formula; case; method; remark; energy required for removal at the least strongly held site found, any ligands being taken from the surface [eV]
bare buckled-dimer Si(100), p(2×2) cell, following hydrogen adsorption to 3.4 × 10¹⁴ cm⁻²; removal of one surface atom as SiH2(g), lateral cell area of 1.18 nm²; rev-vdW-DF2//r2SCAN+rVV10; "not checked against measurements; an upper bound"; 5.88